DFT results

At the DFT-r2SCAN level, the Pt₁₂Ge₅ (101) surface (space group I4/m, No. 87) shows a surface energy σ of 1.2 J m-2.
At the DFT-r2SCAN level, the (100) surface of Al2SnO4 (space group Ama2) shows a surface energy σ of 0.9 J m-2.